Relaxed structures from a DFT study of the etch step PF3(g) → F (on 1 Sn) + PF2 (on 1 O and 1 Sn) (PF3 breaking its P-F bond) on bare rutile SnO2(110)

They can include metastable forms, forms that only their symmetry keeps from distorting, and reference structures, such as a clean host or a free molecule. Many lattices were held, and may come from another functional. Learned potentials proposed many of the starting structures, and made any amorphous part.

A slab (3 F, 96 O, 1 P and 48 Sn atoms), relaxed in r2SCAN+rVV10 with the first 72 atoms held:
148
Lattice="11.7086 0 0 4.0184 10.9974 0 0 0 30" pbc="T T F"
O 7.163 0.916 6
O 9.784 2.749 6
O 12.405 4.582 6
O 3.318 6.415 6
O 5.939 8.248 6
O 8.56 10.081 6
Sn 5.852 0 7.164
Sn 8.473 1.833 7.164
Sn 11.095 3.666 7.164
Sn 13.716 5.498 7.164
Sn 4.628 7.331 7.164
Sn 7.25 9.164 7.164
O 9.682 0.104 7.285
O 4.644 1.728 7.286
O 12.303 1.937 7.285
O 7.265 3.561 7.286
O 3.216 3.77 7.285
O 9.886 5.394 7.286
O 5.837 5.603 7.285
O 12.507 7.226 7.286
O 8.458 7.436 7.285
O 3.42 9.059 7.286
O 11.079 9.269 7.285
O 6.041 10.892 7.286
Sn 11.706 0 7.57
Sn 2.619 1.833 7.57
Sn 5.24 3.666 7.57
Sn 7.861 5.498 7.57
Sn 10.482 7.331 7.57
Sn 13.104 9.164 7.57
O 7.163 0.916 8.616
O 9.784 2.749 8.616
O 12.405 4.582 8.616
O 3.318 6.415 8.616
O 5.939 8.248 8.616
O 8.56 10.08 8.616
O 11.706 0 9.556
O 2.619 1.833 9.556
O 5.24 3.666 9.556
O 7.861 5.499 9.556
O 10.482 7.332 9.556
O 13.103 9.165 9.556
Sn 7.163 0.916 10.634
Sn 9.784 2.749 10.634
Sn 12.405 4.582 10.634
Sn 3.317 6.415 10.634
Sn 5.939 8.248 10.634
Sn 8.56 10.081 10.634
O 9.226 0.756 10.745
O 5.099 1.077 10.744
O 11.847 2.589 10.745
O 7.72 2.91 10.744
O 2.76 4.421 10.745
O 10.341 4.743 10.744
O 5.381 6.254 10.745
O 12.962 6.576 10.744
O 8.002 8.087 10.745
O 3.875 8.409 10.744
O 10.623 9.92 10.745
O 6.496 10.242 10.744
Sn 1.308 0.916 10.898
Sn 3.929 2.749 10.898
Sn 6.551 4.582 10.898
Sn 9.172 6.415 10.898
Sn 11.793 8.248 10.898
Sn 14.414 10.081 10.898
O 11.706 0 12.166
O 2.619 1.833 12.166
O 5.24 3.666 12.166
O 7.861 5.498 12.166
O 10.482 7.331 12.166
O 13.104 9.164 12.166
O 7.179 0.911 12.726
O 9.791 2.737 12.733
O 12.405 4.564 12.725
O 3.324 6.409 12.721
O 5.943 8.242 12.723
O 8.564 10.074 12.721
Sn 8.482 1.831 14.018
Sn 11.092 3.656 14.016
Sn 2.009 5.493 13.985
Sn 4.633 7.325 13.994
Sn 7.255 9.158 13.993
Sn 9.876 10.994 13.987
O 4.686 1.668 14.127
O 7.307 3.503 14.14
O 9.926 5.334 14.139
O 12.549 7.166 14.127
O 3.463 8.998 14.137
O 6.084 10.831 14.137
O 9.65 0.153 14.173
O 12.269 1.984 14.173
O 3.18 3.823 14.159
O 5.8 5.654 14.157
O 8.422 7.488 14.157
O 11.042 9.32 14.159
Sn 2.627 1.826 14.252
Sn 5.246 3.658 14.26
Sn 7.867 5.491 14.26
Sn 10.488 7.323 14.258
Sn 13.107 9.155 14.252
Sn 4.023 10.987 14.255
O 7.142 0.924 15.337
O 12.405 4.603 15.333
O 3.313 6.423 15.341
O 5.936 8.252 15.341
O 8.554 10.087 15.341
O 9.777 2.759 15.374
O 2.662 1.796 16.274
O 5.258 3.639 16.285
O 7.871 5.485 16.286
O 10.499 7.305 16.282
O 13.123 9.115 16.273
O 4.055 10.94 16.287
Sn 7.159 0.912 17.323
Sn 12.41 4.583 17.317
Sn 3.321 6.416 17.329
Sn 5.95 8.231 17.328
Sn 8.559 10.077 17.33
Sn 9.8 2.726 17.395
O 9.182 0.771 17.508
O 11.849 2.634 17.502
O 2.729 4.471 17.593
O 10.398 4.675 17.65
O 5.346 6.298 17.6
O 13.009 6.516 17.643
O 7.973 8.136 17.601
O 10.588 9.967 17.594
Sn 1.323 0.92 17.696
O 5.135 1.011 17.653
Sn 3.934 2.747 17.743
O 7.763 2.834 17.653
Sn 6.56 4.566 17.742
Sn 9.182 6.399 17.741
Sn 11.792 8.24 17.737
O 3.929 8.357 17.666
Sn 14.401 10.068 17.706
O 6.527 10.174 17.665
O 11.631 0.112 18.895
O 2.595 1.845 18.905
O 5.227 3.681 18.915
O 7.858 5.502 18.913
O 10.472 7.346 18.912
O 13.103 9.169 18.902
F 10.04 2.418 19.659
P 10.913 1.508 20.79
F 9.867 0.353 20.876
F 10.319 2.35 21.986

A slab (3 F, 96 O, 1 P and 48 Sn atoms), relaxed in r2SCAN+rVV10 with the first 72 atoms held:
148
Lattice="11.7086 0 0 4.0184 10.9974 0 0 0 30" pbc="T T F"
O 7.163 0.916 6
O 9.784 2.749 6
O 12.405 4.582 6
O 3.318 6.415 6
O 5.939 8.248 6
O 8.56 10.081 6
Sn 5.852 0 7.164
Sn 8.473 1.833 7.164
Sn 11.095 3.666 7.164
Sn 13.716 5.498 7.164
Sn 4.628 7.331 7.164
Sn 7.25 9.164 7.164
O 9.682 0.104 7.285
O 4.644 1.728 7.286
O 12.303 1.937 7.285
O 7.265 3.561 7.286
O 3.216 3.77 7.285
O 9.886 5.394 7.286
O 5.837 5.603 7.285
O 12.507 7.226 7.286
O 8.458 7.436 7.285
O 3.42 9.059 7.286
O 11.079 9.269 7.285
O 6.041 10.892 7.286
Sn 11.706 0 7.57
Sn 2.619 1.833 7.57
Sn 5.24 3.666 7.57
Sn 7.861 5.498 7.57
Sn 10.482 7.331 7.57
Sn 13.104 9.164 7.57
O 7.163 0.916 8.616
O 9.784 2.749 8.616
O 12.405 4.582 8.616
O 3.318 6.415 8.616
O 5.939 8.248 8.616
O 8.56 10.08 8.616
O 11.706 0 9.556
O 2.619 1.833 9.556
O 5.24 3.666 9.556
O 7.861 5.499 9.556
O 10.482 7.332 9.556
O 13.103 9.165 9.556
Sn 7.163 0.916 10.634
Sn 9.784 2.749 10.634
Sn 12.405 4.582 10.634
Sn 3.317 6.415 10.634
Sn 5.939 8.248 10.634
Sn 8.56 10.081 10.634
O 9.226 0.756 10.745
O 5.099 1.077 10.744
O 11.847 2.589 10.745
O 7.72 2.91 10.744
O 2.76 4.421 10.745
O 10.341 4.743 10.744
O 5.381 6.254 10.745
O 12.962 6.576 10.744
O 8.002 8.087 10.745
O 3.875 8.409 10.744
O 10.623 9.92 10.745
O 6.496 10.242 10.744
Sn 1.308 0.916 10.898
Sn 3.929 2.749 10.898
Sn 6.551 4.582 10.898
Sn 9.172 6.415 10.898
Sn 11.793 8.248 10.898
Sn 14.414 10.081 10.898
O 11.706 0 12.166
O 2.619 1.833 12.166
O 5.24 3.666 12.166
O 7.861 5.498 12.166
O 10.482 7.331 12.166
O 13.104 9.164 12.166
O 7.195 0.928 12.73
O 12.383 4.555 12.73
O 3.312 6.442 12.721
O 5.924 8.268 12.732
O 8.536 10.095 12.72
O 9.79 2.74 12.755
Sn 5.859 0.007 13.967
Sn 13.707 5.496 13.968
Sn 4.63 7.335 14.014
Sn 7.244 9.164 14.013
O 4.69 1.679 14.128
Sn 8.487 1.85 14.066
Sn 11.073 3.658 14.066
O 3.182 3.834 14.105
O 5.794 5.663 14.132
O 12.536 7.167 14.131
O 8.415 7.496 14.131
O 11.033 9.322 14.109
O 9.651 0.153 14.187
Sn 2.632 1.848 14.218
O 12.268 1.981 14.192
O 7.298 3.514 14.165
O 9.918 5.346 14.164
O 3.457 9.015 14.192
Sn 13.087 9.158 14.225
O 6.069 10.844 14.196
Sn 11.701 0.005 14.251
Sn 5.24 3.674 14.261
Sn 7.857 5.505 14.263
Sn 10.474 7.335 14.259
O 7.147 0.89 15.334
O 12.435 4.589 15.333
O 3.311 6.397 15.331
O 8.579 10.08 15.326
O 9.784 2.748 15.44
O 5.946 8.235 15.367
O 2.691 1.896 16.226
O 13.034 9.119 16.235
O 11.694 0.004 16.345
O 5.205 3.71 16.288
O 7.823 5.551 16.284
O 10.447 7.376 16.284
Sn 7.165 0.909 17.323
Sn 12.406 4.582 17.322
Sn 3.312 6.409 17.318
Sn 8.564 10.086 17.312
Sn 5.928 8.262 17.382
O 9.191 0.75 17.524
Sn 1.384 0.995 17.532
O 11.864 2.624 17.511
O 7.702 2.837 17.521
Sn 9.77 2.768 17.546
O 10.412 4.735 17.519
O 3.871 8.383 17.501
O 6.518 10.24 17.467
O 5.13 1.023 17.609
O 13.001 6.528 17.605
O 10.583 9.975 17.639
Sn 14.316 10.027 17.576
O 2.717 4.474 17.653
Sn 6.551 4.58 17.737
O 5.316 6.331 17.674
Sn 9.168 6.411 17.738
O 7.949 8.178 17.68
Sn 11.759 8.227 17.75
Sn 3.956 2.766 17.763
O 2.615 1.77 18.867
O 5.246 3.678 18.934
O 7.864 5.489 18.902
O 10.464 7.328 18.928
O 13.125 9.15 18.876
O 4.152 10.846 18.967
F 9.86 2.656 19.472
F 5.561 8.879 19.641
P 4.796 10.25 20.293
F 3.582 9.435 20.843

A slab (3 F, 96 O, 1 P and 48 Sn atoms), relaxed in r2SCAN+rVV10 with the first 72 atoms held:
148
Lattice="11.7086 0 0 4.0184 10.9974 0 0 0 30" pbc="T T F"
O 7.163 0.916 6
O 9.784 2.749 6
O 12.405 4.582 6
O 3.318 6.415 6
O 5.939 8.248 6
O 8.56 10.081 6
Sn 5.852 0 7.164
Sn 8.473 1.833 7.164
Sn 11.095 3.666 7.164
Sn 13.716 5.498 7.164
Sn 4.628 7.331 7.164
Sn 7.25 9.164 7.164
O 9.682 0.104 7.285
O 4.644 1.728 7.286
O 12.303 1.937 7.285
O 7.265 3.561 7.286
O 3.216 3.77 7.285
O 9.886 5.394 7.286
O 5.837 5.603 7.285
O 12.507 7.226 7.286
O 8.458 7.436 7.285
O 3.42 9.059 7.286
O 11.079 9.269 7.285
O 6.041 10.892 7.286
Sn 11.706 0 7.57
Sn 2.619 1.833 7.57
Sn 5.24 3.666 7.57
Sn 7.861 5.498 7.57
Sn 10.482 7.331 7.57
Sn 13.104 9.164 7.57
O 7.163 0.916 8.616
O 9.784 2.749 8.616
O 12.405 4.582 8.616
O 3.318 6.415 8.616
O 5.939 8.248 8.616
O 8.56 10.08 8.616
O 11.706 0 9.556
O 2.619 1.833 9.556
O 5.24 3.666 9.556
O 7.861 5.499 9.556
O 10.482 7.332 9.556
O 13.103 9.165 9.556
Sn 7.163 0.916 10.634
Sn 9.784 2.749 10.634
Sn 12.405 4.582 10.634
Sn 3.317 6.415 10.634
Sn 5.939 8.248 10.634
Sn 8.56 10.081 10.634
O 9.226 0.756 10.745
O 5.099 1.077 10.744
O 11.847 2.589 10.745
O 7.72 2.91 10.744
O 2.76 4.421 10.745
O 10.341 4.743 10.744
O 5.381 6.254 10.745
O 12.962 6.576 10.744
O 8.002 8.087 10.745
O 3.875 8.409 10.744
O 10.623 9.92 10.745
O 6.496 10.242 10.744
Sn 1.308 0.916 10.898
Sn 3.929 2.749 10.898
Sn 6.551 4.582 10.898
Sn 9.172 6.415 10.898
Sn 11.793 8.248 10.898
Sn 14.414 10.081 10.898
O 11.706 0 12.166
O 2.619 1.833 12.166
O 5.24 3.666 12.166
O 7.861 5.498 12.166
O 10.482 7.331 12.166
O 13.104 9.164 12.166
O 7.178 0.912 12.725
O 9.791 2.739 12.732
O 12.404 4.566 12.724
O 3.323 6.411 12.721
O 5.942 8.243 12.723
O 8.563 10.075 12.721
Sn 8.482 1.832 14.016
Sn 11.092 3.657 14.015
Sn 2.008 5.494 13.984
Sn 4.632 7.326 13.994
Sn 7.254 9.159 13.994
Sn 9.875 10.995 13.986
O 4.686 1.669 14.129
O 7.306 3.503 14.142
O 9.926 5.335 14.141
O 12.548 7.167 14.129
O 3.462 8.999 14.138
O 6.084 10.832 14.139
O 9.649 0.154 14.17
O 12.269 1.985 14.171
O 3.18 3.824 14.157
O 5.799 5.656 14.156
O 8.421 7.489 14.156
O 11.041 9.321 14.156
Sn 2.626 1.827 14.252
Sn 5.246 3.659 14.259
Sn 7.866 5.492 14.26
Sn 10.487 7.325 14.258
Sn 13.106 9.156 14.253
Sn 4.022 10.988 14.255
O 7.143 0.923 15.335
O 12.406 4.603 15.332
O 3.313 6.423 15.341
O 5.937 8.252 15.342
O 8.555 10.088 15.341
O 9.776 2.76 15.371
O 2.662 1.799 16.274
O 5.255 3.643 16.285
O 7.868 5.489 16.285
O 10.497 7.31 16.284
O 13.121 9.117 16.274
O 4.052 10.945 16.287
Sn 7.158 0.914 17.321
Sn 12.409 4.586 17.316
Sn 3.319 6.419 17.329
Sn 5.949 8.233 17.328
Sn 8.558 10.08 17.33
Sn 9.799 2.727 17.393
O 9.182 0.773 17.505
O 11.849 2.637 17.498
O 5.135 1.015 17.65
O 7.763 2.837 17.646
O 2.727 4.474 17.595
O 10.397 4.677 17.645
O 5.344 6.301 17.603
O 13.008 6.519 17.644
O 7.972 8.138 17.603
O 10.586 9.969 17.596
Sn 1.323 0.923 17.696
Sn 3.933 2.75 17.742
Sn 6.559 4.568 17.742
Sn 9.181 6.401 17.741
Sn 11.791 8.243 17.74
O 3.927 8.36 17.662
Sn 14.401 10.071 17.707
O 6.526 10.176 17.661
O 11.633 0.113 18.895
O 2.596 1.846 18.905
O 5.226 3.683 18.915
O 7.856 5.505 18.911
O 10.472 7.345 18.914
O 13.103 9.174 18.904
F 10.05 2.424 19.652
P 10.951 1.54 20.783
F 9.914 0.382 20.913
F 10.376 2.402 21.974

A slab (3 F, 96 O, 1 P and 48 Sn atoms), relaxed in r2SCAN+rVV10 with the first 72 atoms held:
148
Lattice="11.7086 0 0 4.0184 10.9974 0 0 0 30" pbc="T T F"
O 7.163 0.916 6
O 9.784 2.749 6
O 12.405 4.582 6
O 3.318 6.415 6
O 5.939 8.248 6
O 8.56 10.081 6
Sn 5.852 0 7.164
Sn 8.473 1.833 7.164
Sn 11.095 3.666 7.164
Sn 13.716 5.498 7.164
Sn 4.628 7.331 7.164
Sn 7.25 9.164 7.164
O 9.682 0.104 7.285
O 4.644 1.728 7.286
O 12.303 1.937 7.285
O 7.265 3.561 7.286
O 3.216 3.77 7.285
O 9.886 5.394 7.286
O 5.837 5.603 7.285
O 12.507 7.226 7.286
O 8.458 7.436 7.285
O 3.42 9.059 7.286
O 11.079 9.269 7.285
O 6.041 10.892 7.286
Sn 11.706 0 7.57
Sn 2.619 1.833 7.57
Sn 5.24 3.666 7.57
Sn 7.861 5.498 7.57
Sn 10.482 7.331 7.57
Sn 13.104 9.164 7.57
O 7.163 0.916 8.616
O 9.784 2.749 8.616
O 12.405 4.582 8.616
O 3.318 6.415 8.616
O 5.939 8.248 8.616
O 8.56 10.08 8.616
O 11.706 0 9.556
O 2.619 1.833 9.556
O 5.24 3.666 9.556
O 7.861 5.499 9.556
O 10.482 7.332 9.556
O 13.103 9.165 9.556
Sn 7.163 0.916 10.634
Sn 9.784 2.749 10.634
Sn 12.405 4.582 10.634
Sn 3.317 6.415 10.634
Sn 5.939 8.248 10.634
Sn 8.56 10.081 10.634
O 9.226 0.756 10.745
O 5.099 1.077 10.744
O 11.847 2.589 10.745
O 7.72 2.91 10.744
O 2.76 4.421 10.745
O 10.341 4.743 10.744
O 5.381 6.254 10.745
O 12.962 6.576 10.744
O 8.002 8.087 10.745
O 3.875 8.409 10.744
O 10.623 9.92 10.745
O 6.496 10.242 10.744
Sn 1.308 0.916 10.898
Sn 3.929 2.749 10.898
Sn 6.551 4.582 10.898
Sn 9.172 6.415 10.898
Sn 11.793 8.248 10.898
Sn 14.414 10.081 10.898
O 11.706 0 12.166
O 2.619 1.833 12.166
O 5.24 3.666 12.166
O 7.861 5.498 12.166
O 10.482 7.331 12.166
O 13.104 9.164 12.166
O 7.164 0.922 12.726
O 9.778 2.75 12.726
O 12.401 4.583 12.722
O 3.317 6.417 12.722
O 5.937 8.249 12.723
O 8.56 10.085 12.722
Sn 5.854 0.002 13.996
Sn 8.473 1.833 14.011
Sn 11.092 3.665 13.996
Sn 13.714 5.499 13.99
Sn 4.627 7.333 13.993
Sn 7.249 9.166 13.991
O 12.265 1.993 14.145
O 3.175 3.827 14.14
O 5.796 5.661 14.143
O 12.545 7.17 14.149
O 8.419 7.494 14.14
O 3.459 9.003 14.148
O 11.04 9.324 14.145
O 6.081 10.837 14.148
O 9.644 0.159 14.15
O 4.681 1.674 14.153
O 7.301 3.508 14.161
O 9.924 5.34 14.153
Sn 11.707 0.001 14.258
Sn 2.618 1.834 14.258
Sn 5.237 3.668 14.253
Sn 7.861 5.502 14.253
Sn 10.482 7.333 14.259
Sn 13.102 9.165 14.258
O 7.156 0.909 15.345
O 9.793 2.753 15.345
O 12.412 4.581 15.34
O 3.319 6.412 15.342
O 5.941 8.245 15.342
O 8.56 10.073 15.34
O 2.614 1.842 16.284
O 5.214 3.69 16.277
O 7.848 5.531 16.277
O 10.476 7.339 16.285
O 13.106 9.149 16.282
O 4.029 10.989 16.281
Sn 7.163 0.911 17.345
Sn 9.789 2.748 17.344
Sn 12.41 4.579 17.327
Sn 3.315 6.419 17.328
Sn 5.936 8.252 17.328
Sn 8.561 10.075 17.327
O 7.75 2.867 17.538
O 9.191 0.806 17.55
O 5.131 1.018 17.595
O 11.816 2.647 17.625
O 2.73 4.479 17.641
O 10.386 4.692 17.595
O 5.341 6.312 17.64
O 13 6.519 17.62
O 7.959 8.136 17.64
O 3.912 8.355 17.62
O 10.58 9.97 17.626
O 6.536 10.187 17.62
Sn 1.309 0.918 17.741
Sn 3.932 2.743 17.736
Sn 6.547 4.588 17.694
Sn 9.177 6.411 17.737
Sn 11.791 8.249 17.742
Sn 14.41 10.087 17.728
O 11.698 0.006 18.908
O 2.626 1.829 18.915
O 5.286 3.626 18.902
O 7.883 5.442 18.902
O 10.485 7.322 18.916
O 13.101 9.174 18.909
F 7.385 1.29 19.816
F 9.351 2.671 19.825
P 7.873 2.682 20.507
F 8.33 2.019 21.842

A slab (3 F, 96 O, 1 P and 48 Sn atoms), relaxed in r2SCAN+rVV10 with the first 72 atoms held:
148
Lattice="11.7086 0 0 4.0184 10.9974 0 0 0 30" pbc="T T F"
O 7.163 0.916 6
O 9.784 2.749 6
O 12.405 4.582 6
O 3.318 6.415 6
O 5.939 8.248 6
O 8.56 10.081 6
Sn 5.852 0 7.164
Sn 8.473 1.833 7.164
Sn 11.095 3.666 7.164
Sn 13.716 5.498 7.164
Sn 4.628 7.331 7.164
Sn 7.25 9.164 7.164
O 9.682 0.104 7.285
O 4.644 1.728 7.286
O 12.303 1.937 7.285
O 7.265 3.561 7.286
O 3.216 3.77 7.285
O 9.886 5.394 7.286
O 5.837 5.603 7.285
O 12.507 7.226 7.286
O 8.458 7.436 7.285
O 3.42 9.059 7.286
O 11.079 9.269 7.285
O 6.041 10.892 7.286
Sn 11.706 0 7.57
Sn 2.619 1.833 7.57
Sn 5.24 3.666 7.57
Sn 7.861 5.498 7.57
Sn 10.482 7.331 7.57
Sn 13.104 9.164 7.57
O 7.163 0.916 8.616
O 9.784 2.749 8.616
O 12.405 4.582 8.616
O 3.318 6.415 8.616
O 5.939 8.248 8.616
O 8.56 10.08 8.616
O 11.706 0 9.556
O 2.619 1.833 9.556
O 5.24 3.666 9.556
O 7.861 5.499 9.556
O 10.482 7.332 9.556
O 13.103 9.165 9.556
Sn 7.163 0.916 10.634
Sn 9.784 2.749 10.634
Sn 12.405 4.582 10.634
Sn 3.317 6.415 10.634
Sn 5.939 8.248 10.634
Sn 8.56 10.081 10.634
O 9.226 0.756 10.745
O 5.099 1.077 10.744
O 11.847 2.589 10.745
O 7.72 2.91 10.744
O 2.76 4.421 10.745
O 10.341 4.743 10.744
O 5.381 6.254 10.745
O 12.962 6.576 10.744
O 8.002 8.087 10.745
O 3.875 8.409 10.744
O 10.623 9.92 10.745
O 6.496 10.242 10.744
Sn 1.308 0.916 10.898
Sn 3.929 2.749 10.898
Sn 6.551 4.582 10.898
Sn 9.172 6.415 10.898
Sn 11.793 8.248 10.898
Sn 14.414 10.081 10.898
O 11.706 0 12.166
O 2.619 1.833 12.166
O 5.24 3.666 12.166
O 7.861 5.498 12.166
O 10.482 7.331 12.166
O 13.104 9.164 12.166
O 7.165 0.92 12.724
O 9.78 2.749 12.725
O 12.402 4.582 12.723
O 3.317 6.417 12.723
O 5.937 8.249 12.723
O 8.56 10.083 12.722
Sn 5.854 0.001 13.993
Sn 8.473 1.833 14.007
Sn 11.093 3.664 13.995
Sn 13.715 5.498 13.991
Sn 4.627 7.332 13.993
Sn 7.249 9.165 13.991
O 12.265 1.993 14.147
O 3.175 3.827 14.143
O 5.797 5.661 14.145
O 12.546 7.17 14.148
O 8.419 7.494 14.143
O 3.459 9.003 14.148
O 11.04 9.323 14.146
O 6.081 10.837 14.148
O 9.644 0.159 14.152
O 4.682 1.674 14.151
O 7.302 3.508 14.158
O 9.924 5.339 14.151
Sn 11.707 0 14.258
Sn 2.619 1.833 14.259
Sn 5.238 3.667 14.257
Sn 7.861 5.501 14.257
Sn 10.482 7.332 14.259
Sn 13.103 9.164 14.258
O 7.158 0.907 15.341
O 9.795 2.751 15.343
O 12.409 4.583 15.34
O 3.318 6.414 15.342
O 5.94 8.247 15.342
O 8.558 10.077 15.339
O 2.617 1.838 16.285
O 5.219 3.684 16.281
O 7.851 5.526 16.281
O 10.479 7.335 16.285
O 13.108 9.15 16.282
O 4.028 10.989 16.282
Sn 7.162 0.917 17.337
Sn 9.784 2.75 17.34
Sn 12.407 4.582 17.326
Sn 3.318 6.416 17.329
Sn 5.938 8.249 17.328
Sn 8.559 10.08 17.326
O 7.752 2.866 17.524
O 9.191 0.807 17.566
O 5.133 1.02 17.609
O 11.813 2.647 17.62
O 2.725 4.479 17.636
O 10.384 4.692 17.609
O 5.343 6.31 17.634
O 13.001 6.522 17.625
O 7.962 8.141 17.635
O 3.913 8.355 17.626
O 10.581 9.973 17.618
O 6.533 10.187 17.625
Sn 1.308 0.92 17.739
Sn 3.933 2.747 17.74
Sn 6.553 4.58 17.717
Sn 9.174 6.412 17.74
Sn 11.791 8.25 17.738
Sn 14.411 10.086 17.727
O 11.692 0.015 18.91
O 2.623 1.83 18.916
O 5.268 3.643 18.91
O 7.875 5.464 18.91
O 10.483 7.33 18.916
O 13.095 9.183 18.91
F 7.436 1.219 19.87
F 9.422 2.585 19.87
P 8.445 1.878 20.932
F 9.312 0.617 21.175
